Computed values

formula	theory	remark	log10 of the reaction frequency per molecule (s⁻¹) in 100 Pa of co-reactant at 200 °C	log10 of the reaction frequency per molecule (s⁻¹) in 100 Pa of co-reactant at 300 °C	log10 of the reaction frequency per molecule (s⁻¹) in 100 Pa of co-reactant at 400 °C
gas-phase reaction SiMe3(OMe) + H2O → SiMe2(OH)(OMe) + CH4	transition-state theory on ωB97M-V//PBE0-D3(BJ)	not checked against measurements; the barrier from the reactants' complex may be much higher	-17.8	-14.3	-11.9
gas-phase reaction SiMe2(NMe2)2 + HF → SiMe2F(NMe2) + HNMe2	transition-state theory on CCSD(T)//PBE0-D3(BJ)	not checked against measurements; the barrier from the reactants' complex may be much higher	0.2	0.5	0.8
the gas-phase reaction Zr(OiPr)4 + HF → ZrF(OiPr)3 + iPrOH	transition-state theory on ωB97M-V//PBE0-D3(BJ)	not checked against measurements; the reactants first form a complex; the barrier from the reactants' complex may be much higher	6.4	5.5	4.9
gas-phase reaction VO(OiPr)3 + HF → VOF(OiPr)2 + iPrOH	transition-state theory on CCSD(T)//PBE0-D3(BJ)	not checked against measurements; the barrier from the reactants' complex may be much higher	1.0	1.4	1.6
the gas-phase reaction BEt3 + H2S → BEt2(SH) + C2H6	transition-state theory on r²SCAN-D4//PBE0-D3(BJ)	not checked against measurements; the barrier from the reactants' complex may be much higher	-5.3	-4.0	-3.0
gas-phase reaction Ta(OtBu)5 + H2O → Ta(OH)(OtBu)4 + tBuOH	transition-state theory on ωB97M(2)//PBE0-D3(BJ)	not checked against measurements; the saddle lies below the separated products; the reactants first form a complex; the barrier from the reactants' complex may be much higher	3.6	3.3	3.1
gas-phase reaction Sn(iPr)(NMe2)3 + NH3 → Sn(NH2)(NMe2)3 + C3H8	transition-state theory on PBE0-D3(BJ)	not checked against measurements; the barrier from the reactants' complex may be much higher	-15.3	-12.1	-9.9
gas-phase reaction SiMe3(NHSiMe3) + NH3 → SiMe2(NH2)(NHSiMe3) + CH4	transition-state theory on ωB97M(2)//PBE0-D3(BJ)	not checked against measurements; the barrier from the reactants' complex may be much higher	-21.2	-17.1	-14.2
gas-phase reaction GeF4 + NH3 → GeF3(NH2) + HF	transition-state theory on ωB97M(2)//PBE0-D3(BJ)	not checked against measurements; the barrier from the reactants' complex may be much higher	-1.9	-1.1	-0.4
gas-phase reaction SiMe2(NMe2)2 + NH3 → SiMe2(NH2)(NMe2) + HNMe2	transition-state theory on PBE0-D3(BJ)	not checked against measurements; the barrier from the reactants' complex may be much higher	-12.6	-10.0	-8.2
gas-phase reaction TiF4 + NH3 → TiF3(NH2) + HF	transition-state theory on CCSD(T)//PBE0-D3(BJ)	not checked against measurements; the saddle lies below the separated products; the barrier from the reactants' complex may be much higher	-4.7	-3.3	-2.3
the gas-phase reaction InCp + H2O → In(OH) + CpH	transition-state theory on r²SCAN-D4//PBE0-D3(BJ)	not checked against measurements; the saddle lies below the separated products; the barrier from the reactants' complex may be much higher	-1.9	-0.9	-0.3
the gas-phase reaction Rh(allyl)(C2H4)2 + H2 → RhH(C2H4)2 + propene	transition-state theory on ωB97M-V//PBE0-D3(BJ)	not checked against measurements; the saddle lies below the separated products; oxidative addition wasn't searched	-2.0	-1.1	-0.4
gas-phase reaction Zr(NMe2)4 + H2O → Zr(NMe2)3(OH) + HNMe2	transition-state theory on CCSD(T)//PBE0-D3(BJ)	not checked against measurements; the reactants first form a complex; the barrier from the reactants' complex may be much higher	5.0	4.5	4.2
gas-phase reaction AlHMe2 + HF → AlHMeF + CH4	transition-state theory on CCSD(T)//PBE0-D3(BJ)	not checked against measurements; the reactants first form a complex; the barrier from the reactants' complex may be much higher	5.0	4.7	4.4
gas-phase reaction RuCp(allyl)(CO) + NH3 → Ru(allyl)(NH2)(CO) + CpH	transition-state theory on ωB97M-V//PBE0-D3(BJ)	not checked against measurements; the saddle lies below the separated products; the barrier from the reactants' complex may be much higher	-19.7	-15.8	-13.1
the gas-phase reaction SeH2 + NH3 → SeH(NH2) + H2	transition-state theory on PBE0-D3(BJ)	not checked against measurements; the barrier from the reactants' complex may be much higher	-28.7	-23.2	-19.3
the gas-phase reaction ZrCl4 + H2S → ZrCl3(SH) + HCl	transition-state theory on CCSD(T)//PBE0-D3(BJ)	not checked against measurements; the barrier from the reactants' complex may be much higher	-4.3	-2.9	-2.0
gas-phase reaction Ge(OtBu)4 + H2S → Ge(OtBu)3(SH) + tBuOH	transition-state theory on ωB97M-V//PBE0-D3(BJ)	not checked against measurements; the barrier from the reactants' complex may be much higher	-9.9	-7.8	-6.2
gas-phase reaction CoF2 + SiH4 → CoHF + SiH3F	transition-state theory on ωB97M(2)//PBE0-D3(BJ)	not checked against measurements; oxidative addition wasn't searched	1.2	1.7	2.0
gas-phase reaction WCl4 + SiH4 → WHCl3 + SiH3Cl	transition-state theory on PBE0-D3(BJ)	not checked against measurements; oxidative addition wasn't searched	-4.1	-2.8	-1.8
gas-phase reaction BiF3 + NH3 → BiF2(NH2) + HF	transition-state theory on ωB97M-V//PBE0-D3(BJ)	not checked against measurements; the saddle lies below the separated products; the barrier from the reactants' complex may be much higher	1.2	1.9	2.1
gas-phase reaction Ti(OiPr)4 + NH3 → Ti(NH2)(OiPr)3 + iPrOH	transition-state theory on ωB97M-V//PBE0-D3(BJ)	not checked against measurements; the saddle lies below the separated products; the barrier from the reactants' complex may be much higher	-4.3	-3.1	-2.3
gas-phase reaction Sn(OEt)4 + H2O → Sn(OH)(OEt)3 + EtOH	transition-state theory on r²SCAN-D4//PBE0-D3(BJ)	not checked against measurements; the saddle lies below the separated products; the reactants first form a complex; the barrier from the reactants' complex may be much higher	4.4	4.0	3.7